Hf2ZrSnSe6S2 in C2 by SOGGA (remark: doubtful: it includes the strain energy of another functional's geometry) => energy of mixing from Hf2ZrSnSe8 and Hf2ZrSnS8 in the C2/m structure 2.472 meV/atom